DFT results

DD-r2SCAN gives N on O's site in HfO2 in Pca21 (on the O site with 3 Hf neighbours at a mean 2.10 Å, net spin 1 μB at charge +2 and 0 μB at charge +1, in a metastable form at charge +1) a configuration-coordinate difference ΔQ between the q = +2 and q = +1 equilibrium geometries of 2.77 amu^½ Å and a largest single-atom relaxation between charge states +2 and +1 of 0.21 Å.
rev-vdW-DF2 gives the transition state for diffusion of N into the Pt(111) surface (the most weakly bound atom of an adsorbed layer of 10.6 N atoms/nm² (5 per cell), with the others left on the surface, between its most stable site up to 2.15 Å deep and that 2.15 to 4.3 Å deep) a h_N above the clean-surface top atomic plane of -1.05 Å, a r(N–nearest Pt) of 1.95 Å, a distance from N to its nearest N neighbor in the adlayer of 2.80 Å and a partial charge on N from Bader analysis of -0.64 e.
DFT (r2SCAN) gives vacancy-assisted Ga migration in Nb<sub>2</sub>N in P-31m (on the Nb sublattice, in a pair with one Nb vacancy) a net Bader charge of the Ga atom in the transition state of -0.11 e, a m_Ga at the TS of 0 μ_B, a saddle-point relaxation volume of -0.9 Å^3, a shortest Ga–N separation in the transition-state geometry of 2.15 Å and a shortest Ga–Nb separation in the transition-state geometry of 2.65 Å.
r2SCAN with semicore states predicts that an O atom (bonded to 1 Ga and 2 Zn at 1.82 to 1.93 Å) in amorphous Ga-Zn mixed oxide with a molar Ga-to-Zn ratio of 1:1 (sample 6, generated by quenching, no defect introduced) (remark: such values missed their lab check; a learned potential made the glass) has a C_Q(¹⁷O) of 4.96 MHz.
RPBE at r2SCAN's lattice predicts that the Mg<sub>Sc</sub>-H<sub>i</sub> associate in cubic Sc<sub>2</sub>O<sub>3</sub> in Ia-3 (charge state 0, C1 symmetry) has a H–O bond length at the defect of 1.021 Å, a H...O separation between the hydrogen of the defect and the closest acceptor it points towards of 1.581 Å and a Mg–H bond length at the defect of 2.027 Å.
r2SCAN on r2SCAN+rVV10 geometries predicts that an N atom (in C12H31GaN3; bonded to 2 C and Ga) of reacted Ga(NEt2)3 (turned into C12H31GaN3 (with H from the slab, on O)) on α-cristobalite SiO2(101) with 4.9 single silanols per nm² (coverage 0.61 per nm²) (remark: other products may be lower) has a Bader atomic charge q(N) in the electronic ground state of -1.31 e, a final-state partial charge on N from Bader analysis, including the charge of the core hole of -1.19 e and a core-hole-induced increase in the adsorbate's Bader electron count (overestimates CT) of 0.10.
r2SCAN+rVV10//rev-vdW-DF2 predicts that the reaction SiH<sub>3</sub>Cl* → SiH<sub>2</sub>Cl* + H* on Si-terminated CoSi<sub>2</sub>(111) precovered with 6.3 CH<sub>2</sub>CHCH<sub>2</sub> per nm² (1.12 nm² of surface per periodic cell) (remark: not checked against measurements; the surface itself rearranges; the layer rearranges into a higher form than its reference, and a lower one may exist; the search may have missed a lower arrangement of the layer) has a ΔE<sub>rxn</sub> (species adsorbed separately) of 0.45 eV.
HSE06 ΔSCF on r2SCAN geometries gives an O atom (neighbours Ga at 1.84 Å (which has 4 O), Ga at 1.98 Å (3 O), In at 2.22 Å (6 O); 3.14 Å from the defect) at an O vacancy (charge 0; the missing O was bonded to 1 In and 2 Ga; nearest metals In at 1.8 Å, Ga at 1.8 Å, Ga at 3.0 Å, Ga at 3.1 Å and Ga at 3.5 Å) in amorphous In-Ga oxide (In:Ga = 1:5) (remark: not checked against measurements; a learned potential made the glass) an O 1s chemical shift in binding energy, referenced to the average of all O sites in the defect-free film of -0.39 eV.
r2SCAN+rVV10 with HSE06 band edges predicts that the point defect H<sub>Te</sub> in zincblende CdTe (remark: this method missed its lab check) has a highest stable charge q of 1 e and a lower limit of the stable charge states of -1 e.
r2SCAN+rVV10 predicts that initially bare Nb(110), after adsorbing 9.8 N per nm² (0.92 nm² cell) (remark: a rebuilt layer, which a real surface needn't reach) has a mean net Bader charge before modification, lifted surface Nb atoms bonded to 2 added N atoms of -0.10 e, a Bader charge after modification (mean), lifted surface Nb bonded to 2 added N of 0.66 e, a ⟨d_Nb–Nb⟩ of intact back bonds prior to surface modification (lifted surface Nb bearing 2 added N) of 2.838 Å and a mean Nb–Nb back-bond length after modification (intact bonds, lifted surface Nb bound to 2 added N) of 2.994 Å.
hybrid DFT (HSE06) gives a Ge vacancy near the HfO<sub>2</sub>/Ge(001) interface (4-fold Ge-coordinated site in Ge, 1.8 Å away from interface 1, where the upper Ge(001) face meets HfO<sub>2</sub>) (remark: one site in one model; shallow levels aren't counted; the defect moves or rebonds away from this site; includes a wider rearrangement of the stack) a stable charge state q for E<sub>F</sub> = E<sub>V</sub> (Ge) of 3 e and a stable charge state with the Fermi level at the conduction band minimum of Ge of 2 e.
optB86b-vdW on r2SCAN geometries predicts that vacancy-assisted Sb migration in TiTaN<sub>2</sub> in I4<sub>1</sub>/amd (ordered alloy, substitutional on the N site, paired with a N vacancy) (remark: the same calculation in r2SCAN missed its lab check; diffusion in real samples may be far faster) has an activation energy of diffusion with equilibrium vacancies, referenced to N<sub>2</sub> of 4.28 eV.